{"formula": "CrPS3Te", "sg": "C2/m", "xc": "r2SCAN+rVV10", "unit-cell parameter a [Å]": 11.75, "b-axis lattice constant [Å]": 7.657, "lattice constant c [Å]": 6.240, "density [g/cm3]": 3.631, "nearest-neighbor distance averaged over all atoms [Å]": 2.174, "conventional unit-cell parameter β [deg]": 90.70}
{"formula": "Rb2LiCrBr6", "sg": "No. 164", "xc": "HSE06", "unit-cell parameter a [Å]": 7.485, "lattice constant c [Å]": 6.487, "density [g/cm3]": 3.742, "nearest-neighbor distance averaged over all atoms [Å]": 2.763, "shortest nearest-neighbor distance [Å]": 2.520}
{"formula": "ScAu5", "sg": "No. 189", "xc": "r2SCAN", "unit-cell parameter a [Å]": 5.029, "lattice constant c [Å]": 4.900}
{"formula": "RuAl2", "sg": "I4/mmm", "case": "Hg substituting for Al, 25% Hg", "xc": "r2SCAN", "unit-cell parameter a [Å]": 3.121, "lattice constant c [Å]": 9.194, "⟨d_NN⟩ (dopant site, 14-fold coordination) [Å]": 2.902, "relative change in volume per atom [%]": 8.790}
{"formula": "Sr2Pt3Ga4Sn", "sg": "No. 115", "case": "calcium-on-strontium substitution, 1 out of 8", "xc": "r2SCAN", "unit-cell parameter a [Å]": 4.345, "lattice constant c [Å]": 10.89, "⟨d_NN⟩ (dopant site, 16-fold coordination) [Å]": 3.378, "relative change in volume per atom [%]": -0.630}
{"formula": "Sr2HfSnO6", "sg": "I4/m", "xc": "r2SCAN", "unit-cell parameter a [Å]": 5.717, "lattice constant c [Å]": 8.230}
{"formula": "Ir2BiO6", "sg": "P-31m", "xc": "r2SCAN", "remark": "not the ground state", "unit-cell parameter a [Å]": 5.277, "lattice constant c [Å]": 4.781, "density [g/cm3]": 9.929, "nearest-neighbor distance averaged over all atoms [Å]": 2.021, "mean separation ⟨d⟩ between bismuth and its 6 closest neighbors [Å]": 2.354}
{"formula": "K2P3", "sg": "Fddd", "xc": "r2SCAN", "unit-cell parameter a [Å]": 8.341, "b-axis lattice constant [Å]": 14.80, "lattice constant c [Å]": 18.68}